Formula & Space group & System & Functional & Result \\
\hline
Au2Sb3Xe2F19 & P-1 & (01-1) surface, ending in half a plane of F over F, half a plane of F and Sb & r²SCAN+rVV10 & outer atoms move out from slab middle (F) -0.03 Å \\
Pt₃Ga & I4/mcm & (001)-oriented surface, outermost layer half a layer of Pt, subsurface PtGa & r2SCAN meta-GGA & outer atoms move out from slab middle (Pt) -0.32 Å \\
FeC₆H₂O₄N₂·2H₂O & P1̄ & (110)-oriented surface, outermost layer O, subsurface 2 H & r²SCAN+rVV10 & outer atoms move out from slab middle (O) 0.32 Å \\
SrMg₂O₃ & Immm & (011)-oriented surface, outermost layer half a layer of Sr, subsurface O & r2SCAN meta-GGA & outer atoms move out from slab middle (Sr) -0.28 Å \\